Calculations on LiScIrSb in F-43m, No. 216 with r2SCAN yield a hole effective mass (harmonic mean over directions) of 0.299 m₀. Calculations on Cd₄ZnTe₅ in R3m, No. 160 with PBEsol yield a hole effective mass (harmonic mean over directions) of 0.148 m₀, a Voigt–Reuss–Hill shear modulus of 15.29 GPa, an aggregate Young's modulus Y (VRH) of 40.95 GPa, an elastic stiffness constant C11 of 65.68 GPa and an elastic stiffness constant C12 of 31.53 GPa. Calculations on ScNbS₄ in C2/m, No. 12 with r2SCAN (remark: doubtful) yield a hole effective mass (harmonic mean over directions) of 1.078 m₀. Calculations on SbSeI in P63mc with PBEsol+D3 yield a hole effective mass (harmonic mean over directions) of 0.787 m₀. With WC, we obtain for La₂LuAlO₆ in P2₁/c, No. 14 a hole effective mass (harmonic mean over directions) of 1.397 m₀. With PBEsol, we obtain for Ca₂SeF₂ in I4/mmm, No. 139 a hole effective mass (harmonic mean over directions) of 0.682 m₀, a Voigt–Reuss–Hill shear modulus of 28.52 GPa, an aggregate Young's modulus Y (VRH) of 74.65 GPa, an elastic stiffness constant C11 of 140.7 GPa and an elastic stiffness constant C12 of 24.78 GPa. With mBEEF, we obtain for TlInBi2S4 in R-3m (1 + 1 superlattice) a hole effective mass (harmonic mean over directions) of 0.263 m₀. Calculations on Tl₂PtBr₂Cl₄ in I4/mmm, No. 139 with WC yield a hole effective mass (harmonic mean over directions) of 0.954 m₀ and an ω_max(Γ) of the simulation cell of 337.9 cm^-1. Calculations on In3Al4As7 in R3m with BLYP yield a hole effective mass (harmonic mean over directions) of 0.132 m₀. Calculations on RbH2SeI in Pmma with r2SCAN yield a hole effective mass (harmonic mean over directions) of 1.142 m₀. With r2SCAN+D3(BJ), we obtain for K₂TiTeO₆ in Fm-3m, No. 225 (remark: doubtful) a hole effective mass (harmonic mean over directions) of 1.272 m₀. With PBEsol, we obtain for Na₂CdGeTe₂Se₂ in C2, No. 5 a hole effective mass (harmonic mean over directions) of 1.416 m₀, a Voigt–Reuss–Hill shear modulus of 10.84 GPa, an aggregate Young's modulus Y (VRH) of 28.82 GPa, an isotropic Poisson ratio (VRH) of 0.329 and a longitudinal wave velocity of the polycrystalline aggregate of 2.965 km s⁻¹.